Hf4AuN2S (P-6m2) was studied in DFT-HSE06, where its density of states within about 0.2 eV of the Fermi level equals 0.261 states/eV per atom. ordered Sn0.125Ge0.625Si0.25 (P3m1, trigonal) was studied in DFT-r2SCAN, where its volume equals 23.5 Å³ per atom.